Computed values

At the WC level, Sn3Pt2PdSc3 in P-62m, #189 (remark: doubtful: the cell and its end members may not have kept one structure) shows a mixing energy relative to ScPtSn and ScPdSn in the P-62m structure of -7.484 meV/atom.